Calculated properties

Formula  Symmetry  System  Method  Remark  Result
H-terminated Si(001)-(2×1)  -  reaction SnCl2(g) + H* → SnHCl2* (insertion in a surface bond) at a surface Ge atom next to Si, simulation cell of area 2.36 nm²  HSE06-D3(BJ)//r2SCAN+rVV10 with a ωB97M-V cluster correction  not checked against measurements  activation energy from the adsorbed state 1.57 eV; ΔE‡ relative to separated reactants 0.86 eV; reverse barrier 1.63 eV; effective barrier (largest climb from any state to a later one along the reaction path) 1.57 eV
interstitial F in amorphous In-Ga-Zn oxide (In:Ga:Zn = 1:3:6)  -  at a site where it rests at charge -1 as a fluoride ion, with F bonded to Ga at 1.99 Å, Zn at 2.18 Å, Fermi level at the conduction band minimum, against ½F2  DFT-r2SCAN  a learned potential made the glass; not checked against measurements; one site in one model  formation energy at charge -1 -3.52 eV
InGaZnO4 quenched into the amorphous state at 270 K ps⁻¹  -  Ga atom (neighbours O at 1.85, 1.87 and 1.92 Å; H at 1.57 Å; nearest metal Zn at 3.04 Å; 1.57 Å from the defect) at an O vacancy holding two H (charge +2; as one H on metal and a hydroxyl; the missing O was bonded to 2 In and 1 Ga; nearest metals Ga at 1.8 Å, In at 2.4 Å, Zn at 2.9 Å, In at 3.0 Å and In at 3.7 Å)  LAK ΔSCF on r2SCAN geometries  not checked against measurements; a learned potential made the glass; without the cell's charged background, about 0.2 eV higher per unit of positive charge  Ga 2p XPS binding energy shift vs. the mean over Ga atoms in the defect-free film 0.18 eV
a-SiO2 (4.1 OH/nm²)  -  surface O atom (bonded to Si, and to Ta of the adsorbate; 0.4 Å below the adsorbate-free surface's top heavy atom) beside reacted Ta(NMe2)5 (turned into C10H31N5Ta (with H from the slab, on O)), surface coverage 0.69 nm⁻²  HSE06 ΔSCF on r2SCAN+rVV10 geometries  its lab check passed, but had no case like this; one small patch, and a learned potential made the glass; the surface is metastable, as it has a lower form; other products may be lower  oxygen 1s ionisation energy referred to the adsorbate-free surface's vacuum level after calibration against a single measured line 536.09 eV; O 1s binding energy shift relative to the substrate peak -2.08 eV
t-Hf0.5Zr0.5O2:La (P42/nmc) with 6.25% La on the cation sublattice and 1.56% charge-compensating V_O on the O sublattice  -  Hf15Zr15La2O63 SQS supercell, one configuration, matched to the polar phase's (111) plane at 0% biaxial strain, own lowest-energy orientation  r2SCAN+rVV10  the tetragonal cell is distorted, and is tetragonal only on average  effective coordination number of La 7.1; mean bond length around La 2.426 Å; effective coordination number of Hf 6.4; mean bond length around Hf 2.127 Å; effective coordination number of Zr 6.7; mean bond length around Zr 2.158 Å
4H-SiC  P63mc  defect pair of a silicon-on-carbon antisite defect and interstitial hydrogen, 4H polytype, charge 0, spin 1/2, on the hexagonal site of C, about Cs symmetry, nucleus: C with 4 Si at 1.87 to 1.90 Å, 4.78 Å from the atom with the most spin  r2SCAN on HSE06 geometries  this charge is never the stable one  integrated spin magnetization in the atom's Voronoi volume 0.033 electrons
a-Al2O3 (7.2 OH/nm²)  -  Si atom (in C3H9Si; bonded to 3 C, and to O of the surface) of reacted SiMe3Cl (split into C3H9Si (on O) and Cl (with no bond to the surface)), surface coverage 0.90 nm⁻²  HSE06 ΔSCF on r2SCAN+rVV10 geometries  not checked against measurements; one small patch, and a learned potential made the glass; the surface is metastable, as it has a lower form; other products may be lower  Si 2p3/2 XPS chemical shift vs. Si bonded to 3 C and one Cl in gas-phase TMCS -1.25 eV
zinc-blende AlN co-doped with 8.33% Zn on the cation sublattice and 8.33% O on the anion sublattice  -  cell and ions relaxed to zero stress, single Al44Zn4N44O4 SQS cell  DFT-r2SCAN  not checked against measurements  cell length a 4.383 Å
the transition state of the gas-phase reaction Hf(CH3O)(MeCp)2(CH3) + cyclo[NHSiH2NHSiH2] → Hf(NHSiH2NHSiH2OCH3)(MeCp)2(CH3)  -  singlet path, step 1 of 2; second reactant: a molecular model of a silazane ring of two Si; surface modeled: silicon nitride  ωB97X-D3(BJ)  -  magnitude of ν_imag 54 cm^-1; q_Hirshfeld (first reactant fragment) 0.17 e
cubic InP  F-43m  sulfur on a phosphorus site at a coherent twin boundary (CTB) on (111), ortho-twin, in the +1 charge state  r2SCAN (VASP)  -  Q_Bader(S), site nearest the fault plane -0.9 e; minimum S–In separation for the site nearest the fault plane 2.663 Å; S off-site displacement (site nearest the fault plane) 0.00 Å; Bader charge on S in the bulk-like region far from the fault -0.9 e; minimum S–In distance far from the fault plane 2.664 Å; off-center displacement of S far from the fault 0.00 Å
amorphous In-Ga-Zn-O (In:Ga:Zn = 2:1:3)  -  Zn atom (bonded to 4 O; 3.51 Å from the defect) at an O vacancy (charge +2; the missing O was bonded to 1 In, 1 Ga and 2 Zn; nearest metals Zn at 1.8 Å, In at 2.1 Å, Zn at 2.5 Å, Ga at 2.7 Å and Zn at 3.1 Å)  LAK on r2SCAN geometries  such values missed their lab check; a learned potential made the glass; includes a lasting rearrangement of the glass  C_Q (e²qQ/h) of ⁶⁷Zn 31.6 MHz
interstitial oxygen in amorphous indium gallium zinc oxide (In:Ga:Zn = 3:2:1)  -  at a site where it rests at charge 0 as a peroxide ion, with O bonded to In at 2.14 Å, In at 2.14 Å, and O bonded to Zn at 1.96 Å, In at 2.24 Å, Zn at 2.30 Å  DFT-r2SCAN  a learned potential made the glass; not checked against measurements, and a related check on crystals missed; a single hole may be bound too weakly; one site in one model  effective Hubbard correlation energy U of the defect 0.06 eV
CH3CH2O(ads) → CH3CHO(ads) + H(ads) on the Cu(111) surface  -  -  r2SCAN+rVV10//rev-vdW-DF2  not checked against measurements  ΔE_rxn (species adsorbed separately) 0.79 eV
a-In-Ga-O (cation ratio In:Ga = 1:2)  -  O atom (bonded to 2 In and 1 Ga; 3.98 Å from the defect) at interstitial H (charge +1; as a hydroxyl; nearest metals Ga at 2.4 Å, In at 2.5 Å, Ga at 2.6 Å, In at 2.7 Å and Ga at 2.8 Å)  HSE06 on r2SCAN geometries  such values missed their lab check; a learned potential made the glass  oxygen-17 quadrupolar coupling C_Q 5.60 MHz
gas-phase dissociative electron attachment e⁻ + nPrNH2 → C2H5 + CH2NH2⁻  -  parent molecule: propylamine  r2SCAN-D4//ωB97X-D3(BJ)  not checked against measurements  thermochemical onset at 0 K 3.77 eV
an O vacancy near the interface of amorphous SiO2 on amorphous InGaZnO4 (model 2)  -  1.2 Å into the amorphous InGaZnO4 from interface 1, total charge 0, reaction: the O vacancy + H2 → 2 H on its cations  RPBE + transition-state theory with a kT/h prefactor  one path at one site in one model; the products have a lower arrangement; not checked against measurements  decadic logarithm of the ZPVE-corrected rate constant of the reverse reaction in s⁻¹ at 125 °C 7.9; decadic logarithm of the ZPVE-corrected rate constant of the reverse reaction in s⁻¹ at 400 °C 10.2
asymmetric 25° grain boundary in hexagonal close-packed ruthenium with boundary planes (-2 2 0 5)/(-1 1 0 1)  -  -  RPBE  not checked against measurements  EGB 1.36 J/m^2
a-HfO2 (6.7 OH/nm²)  -  reaction HfCl4 → HfCl3* + Cl* at a full inhibitor layer of butylamine (bound by BuNH2 + OH* → C4H10N* + H2O; 4.2 per nm²), in-plane cell area 1.19 nm², pressure of the gas 10 Pa  transition-state theory on HSE06-D3(BJ)//r2SCAN+rVV10  not checked against measurements; from a constrained structure, not a true saddle; one patch of a glass that a learned potential made; other bonds change too; with estimated vibrations  log10 of the rate constant of the reverse reaction in s⁻¹ at 250 °C 7.6; log10(forward TOF / s⁻¹) at 250 °C, without the back reaction 4.1
Pd grown pseudomorphically on Pt(110)  -  -  r2SCAN+rVV10  this method missed its lab check on wetting; the program warned about an electronic state; the slab's magnetism may be an artefact; this method wrongly makes the bulk metal magnetic  energy per atom to add ML 2, referenced to strain-free bulk metal 0.00 eV; energy per atom to add ML 3, referenced to strain-free bulk metal 0.02 eV
Pb2ZrTiO6  R3m  vanadium (V, which isn't a vacancy) on Zr's site  r2SCAN with HSE06 band edges  a further charge may be stable; this method missed its lab check  highest stable defect charge state 1 e; lower limit of the stable charge states -2 e
bare, unpassivated NiSi(010) (space group No. 62, Pnma setting, b shortest)  -  N atom (in C6H18N3Si; bonded to 2 C and Si; N-C 1.45 Å, N-Si 1.72 Å) of reacted SiH(NMe2)3 (split into C6H18N3Si (on Si) and H (on Ni)), surface coverage 0.89 nm⁻²  r2SCAN ΔSCF on r2SCAN+rVV10 geometries  not checked against measurements; the thin slab distorts; the surface is metastable, as it has a lower form; other products may be lower; the hole is probably overscreened in this small cell  N 1s XPS chemical shift vs. gas-phase SiH[N(CH3)2]3 (N bonded to 2 C and Si) after adding the surface's pre-adsorption work function 0.21 eV; final-state (screening) part of the N 1s shift (relative to N bonded to 2 C and Si in gaseous SiH(NMe2)3, after adding the adsorbate-free surface's work function) -1.73 eV
TiN(111), with a full layer of O in the places of the next N, after adsorbing 6.5 Cl per nm²  -  cell area 0.93 nm²  rev-vdW-DF2//r2SCAN+rVV10  a rebuilt layer, which a real surface needn't reach  work function Φ 6.39 eV; change in surface work function compared with the surface before modification 0.58 eV
amorphous In2O3  -  In atom (bonded to 6 O; to 5 O without the defect; 3.32 Å from the defect) at interstitial H (charge -1; as a hydroxyl; nearest metals In at 2.6 Å, In at 2.7 Å, In at 2.8 Å, In at 2.8 Å and In at 3.1 Å)  DFT-r2SCAN  not checked against measurements; a learned potential made the glass; it may ionize in a larger cell; metals trap two of the electrons, and in HSE06 such forms are almost never as stable as charge +1; includes a lasting rearrangement of the glass; without the cell's charged background, about 0.2 eV higher per unit of positive charge; with the core hole its sign may differ  In 1s BE shift (initial state only) vs. mean In BE of the defect-free film 0.02 eV; In 1s binding energy shift in the initial-state approximation, relative to the same atom without the defect 0.07 eV
reaction Al(Me-amd)(CH3)* → Al(Me-amd)* + CH3* on Co(0001)  -  Me-amd: N,N'-dimethylacetamidinate  harmonic transition-state theory on optB88-vdW//rev-vdW-DF2  the same calculation in rev-vdW-DF2 missed its lab check on barriers  base-10 logarithm of the forward reaction rate constant in s⁻¹ at 200 °C -6.9; base-10 logarithm of the forward reaction rate constant in s⁻¹ at 300 °C -4.0; base-10 logarithm of the forward reaction rate constant in s⁻¹ at 400 °C -1.9; log10 kb (s⁻¹ per site, unit coverages) at 300 °C -4.6